According to DFT (PBEsol), magnesite (MgCO3) (R-3c) (at 10 GPa) has a B_0 of 160 GPa. Experimentally, MgCO3 (magnesite, R-3c) at ambient pressure has a bulk modulus of 114 GPa (single crystal, 298 K, adiabatic).